Computed values

Calculations on the reaction SiH2Br2(g) → SiH2Br* + Br* (dissociative adsorption) at the two atoms of one dimer (bare Si and bare Si) on silicon (001)-2x1 passivated with chlorine except at the sites involved (2.36 nm² supercell) with transition-state theory on HSE06-D3(BJ)//r²SCAN+rVV10 (remark: r2SCAN+rVV10 missed its lab check on barriers) yield a log10 of the rate of crossing the barrier in s⁻¹ (from the gas at 1 Torr, per free site, 1000 °C) of 4.1, a log10 of the rate constant of crossing the barrier in s⁻¹ (from the adsorbed state, 400 °C) of 11.5, a log10 of the rate constant of crossing the barrier in s⁻¹ (from the adsorbed state, 600 °C) of 11.6, a log10 of the rate constant of crossing the barrier in s⁻¹ (from the adsorbed state, 800 °C) of 11.7 and a log10 of the rate constant of crossing the barrier in s⁻¹ (from the adsorbed state, 1000 °C) of 11.8.

Calculations on the etch step (*O)3SnF + HCl(g) → (*O)2SnClF···*OH (HCl adding across the Sn-O back bond; Sn in place of the reacting Si atom) on (101) surface of α-cristobalite SiO2 with a single-silanol density of 4.9 nm⁻² (1.63 nm² surface cell) with transition-state theory on HSE06-D3(BJ)//r²SCAN+rVV10 with a CCSD(T) cluster correction (remark: r2SCAN+rVV10 missed its lab check on barriers) yield a log10 of the rate of crossing the barrier in s⁻¹ (from the gas at 1 Torr, per free site, 25 °C) of 3.0, a log10 of the rate of crossing the barrier in s⁻¹ (from the gas at 1 Torr, per free site, 250 °C) of 2.7, a log10 of the rate of crossing the barrier in s⁻¹ (from the gas at 1 Torr, per free site, 600 °C) of 2.7, a log10 of the rate constant of crossing the barrier in s⁻¹ (from the adsorbed state, 25 °C) of 5.4, a log10 of the rate constant of crossing the barrier in s⁻¹ (from the adsorbed state, 250 °C) of 8.3 and a log10 of the rate constant of crossing the barrier in s⁻¹ (from the adsorbed state, 600 °C) of 9.8.